Simulation summary

Calculations on diffusion of the pair of substitutional Sb and a vacancy on Si sites along the coincidence interface of tetragonal MoSi2(110) with Ti-terminated TiN(111) (matched at 4:9 surface cells, rotated by 0.1°, TiN strained by 0.9% and 0.6%) with GGA-PBEsol (remark: the same calculation in r2SCAN missed its lab check; an idealized interface) yield a segregation energy referenced to the identical defect in bulk MoSi2 (negative values favor segregation) of -1.30 eV.
With ωB97M-V/C-PCM//B3LYP-D4, we obtain for the aqueous oxidation of the Si-H bond of Si(OH)-H on an edge of a ten-atom cage cut from silicon and capped with H, as on a (100) face (a cluster model of silicon) by peracetic acid with HF (3 further explicit waters, etchant at 1 mol/L, its parts already together, multistep oxidation) (remark: this method missed its lab check) a G_rel of the reactant complex (RC) at 25 °C, with the infinitely separated reactants set to zero of 34.5 kJ mol⁻¹, a free energy of TS1 with respect to the isolated reactants at 25 °C (Si–O formation with 2 H transfers) of 55.7 kJ mol⁻¹, a free energy of the adduct intermediate relative to the isolated reactants at 25 °C of 36.1 kJ mol⁻¹, a Gibbs energy of the second transition state relative to the separated reactants, H–O forms, Si–H breaks, O–O breaks and 4 H transfers, 25 °C of 106.2 kJ mol⁻¹ and a ΔGPC relative to isolated reactants (T = 25 °C) of -428.6 kJ mol⁻¹.
With detailed balance with unit sticking on r2SCAN+rVV10//rev-vdW-DF2, we obtain for AlH2Cp adsorbed on Al-terminated NiAl(100) (remark: the same calculation in rev-vdW-DF2 missed its lab check on binding energies; an adsorbate's ring lies on the surface, and has nearly left its metal) a log10 of the rate constant for desorption in s⁻¹ at 200 °C of -19.9, a log10 of the rate constant for desorption in s⁻¹ at 300 °C of -12.9 and a log10 of the rate constant for desorption in s⁻¹ at 400 °C of -8.0.
Calculations on wurtzite GaN with In on 16.7% of the cation sites ((0001) film at -1% biaxial strain, one quasi-random Ga40In8N48 cell, uniform polarization reversal through the layered hexagonal structure) with r2SCAN+rVV10 (remark: not checked against measurements) yield a polarization switching barrier of 601.8 meV per formula unit, an energy of the switched state relative to the initial state, with the dopant sites unchanged of 0.2 meV per formula unit and a spontaneous polarization Ps (half the switched charge along c) of 133.0 μC/cm2.
With binary-encounter-Bethe (BEB) theory on Hartree-Fock orbitals with an ωB97M-V threshold, we obtain for gaseous SeH(NHtBu) (name: (tert-butylamido)hydridoselenium) (remark: not checked against measurements) a total EI cross section (10 eV) of 0.289 Å², a total EI cross section (12 eV) of 0.927 Å², a total EI cross section (15 eV) of 2.50 Å², a total EI cross section (20 eV) of 6.24 Å², a total EI cross section (30 eV) of 11.7 Å² and a total EI cross section (50 eV) of 16.2 Å².
Calculations on Hf0.75Zr0.25O2:Ti (Pca2₁, Ti on 6.25% of cation sites) (stress-free, one quasi-random Hf23Zr7Ti2O64 cell, single domain, axis 1 the long one and 3 along the polarization as counted from fluorite) with r2SCAN+rVV10 (remark: not checked against measurements) yield a piezoelectric tensor component d33 of -2.3 pm/V, a piezoelectric tensor component d31 of -4.6 pm/V, a piezoelectric tensor component d32 of -2.3 pm/V, a piezoelectric tensor component d15 of -4.4 pm/V, a piezoelectric tensor component d24 of 7.2 pm/V and a d33,f piezo coefficient of a clamped thin film (c-axis direction) of -4.20 pm/V.
With transition-state theory on r2SCAN+rVV10, we obtain for the reaction O-H* + WF6 → O-WF5* + HF (first ligand exchange) on GaN(0001) with every top Ga atom capped, three in four by OH and one in four by H2O (1.05 nm² cell) (remark: this method missed its lab check on barriers; a higher saddle may lie on the way; other bonds change too; the polar slab has an unscreened field) a log10 of the surface reaction rate constant in s⁻¹, starting from the adsorbed state, at 100 °C of 1.1, a log10 of the surface reaction rate constant in s⁻¹, starting from the adsorbed state, at 200 °C of 3.8, a log10 of the surface reaction rate constant in s⁻¹, starting from the adsorbed state, at 300 °C of 5.6 and a log10 of the surface reaction rate constant in s⁻¹, starting from the adsorbed state, at 400 °C of 6.9.
Calculations on near-interfacial O_i defect in an a-HfO2/a-Al2O3 stack (0.3 Å into the amorphous Al2O3 from interface 2, bonded to 2 Al + 1 Hf at charge 0, bonded to 2 Al + 1 Hf at charge -2) with HISS (remark: one site in one model; includes a wider rearrangement of the stack; the defect moves or rebonds away from this site; not converged with the cell's size; the same calculation in HSE06 missed its lab check) yield a thermodynamic charge-state transition energy (0/-2) measured from the valence band top of amorphous HfO2 of 2.46 eV.
Calculations on the point defect Cd_Mg in ordered Mg0.5Zn0.5O in No. 26 (an ordered alloy) with HSE yield a sole stable charge state of 0.00 e.
Calculations on the gas-phase addition Mo((CH3)3CN)2(N(CH3)2)2 + SiH4 → MoH(SiH3NC(CH3)3)((CH3)3CN)(N(CH3)2)2 with ωB97X-D3(BJ) yield an entropy of activation at 298 K with respect to the free reactants (singlet channel, 1 bar standard state) of -197.7 J/(mol K) and a ΔZPE‡ (singlet, relative to separated reactants) of 16.2 kJ mol⁻¹.
With r2SCAN+rVV10, we obtain for wurtzite AlN co-doped with Mg (16.7% of cation sites) and Zr (16.7% of cation sites) ((0001) film at -1% biaxial strain, one quasi-random Al32Mg8Zr8N48 cell, lowest unconstrained path found for polarization reversal in 48 formula units) a volume per cation site (TS) of 22.94 Å^3, an axial ratio c/a of the saddle-point configuration of 1.600 and a calculated bandgap (at the transition state) of 2.27 eV.
With r2SCAN+rVV10//rev-vdW-DF2, we obtain for the reaction HfCp2* → Hf(cyclo[CCHCHCHCH])(Cp)* + H* on Si-terminated HfSi(210) (axes b < c < a) (remark: the same calculation in rev-vdW-DF2 missed its lab check) an ETS − EIS, with the adsorbed reactant as initial state of 0.45 eV.
With rev-vdW-DF2, we obtain for an ordered monolayer of the phosphonic acid C12H27O3P (R-PO(OH)2 → RPO3H* + H*, R = dodecyl, H* on a surface anion) on clean hexagonal La2O3(0001) slab (4.99 molecules per nm², 2 per cell) (remark: not checked against measurements; protons moved, so the layer isn't quite the equation's product; includes a rearrangement of the surface) a monolayer formation energy per molecule from the uncoated substrate and the vapor (negative values favorable) of -3.26 eV and a grafting energy per unit area from the vapour onto the ungrafted surface (negative = favourable) of -16.3 eV/nm².
Calculations on NbN in Fm-3m (in biaxial tension in (110), equal strains in the plane, free along its normal) with r²SCAN (remark: in r2SCAN the structure is unstable, or nearly so, even before it's strained) yield an elastic strain energy per atom under a biaxial strain of 0.8% of 2.0 meV atom⁻¹, an elastic strain energy per atom under a biaxial strain of 2% of 12.7 meV atom⁻¹, an elastic strain energy per atom under a biaxial strain of 4% of 49.8 meV atom⁻¹, an elastic strain energy per atom under a biaxial strain of 6% of 106.1 meV atom⁻¹, an elastic strain energy per atom under a biaxial strain of 7% of 139.5 meV atom⁻¹ and an elastic strain energy per atom under a biaxial strain of 7.5% of 157.0 meV atom⁻¹.
With r²SCAN, we obtain for an O atom (bonded to 1 In, 1 Ga and 1 Zn at 1.83 to 2.05 Å) in amorphous 1:4:1 indium-gallium-zinc oxide (defect-free, quenched sample 8) (remark: such values missed their lab check; a learned potential made the glass) a ¹⁷O quadrupole coupling C_Q (eQV_zz/h) of 4.90 MHz and an asymmetry parameter of the nuclear quadrupole interaction of 0.84.
Calculations on a Ga atom (bonded to 5 O; 3.66 Å from the defect) at an O vacancy holding one H (charge -1; as H on metal; the missing O was bonded to 1 In and 2 Ga; nearest metals Ga at 1.6 Å, Ga at 2.0 Å, In at 2.2 Å, Ga at 3.3 Å and Ga at 3.3 Å) in amorphous In-Ga-O with In:Ga = 1:5 with r²SCAN (remark: such values missed their lab check; a learned potential made the glass; metals trap two of the electrons, and in HSE06 such forms are almost never as stable as charge +1) yield a C_Q (e²qQ/h) of ⁷¹Ga of -12.3 MHz and an asymmetry parameter of the nuclear quadrupole interaction of 0.04.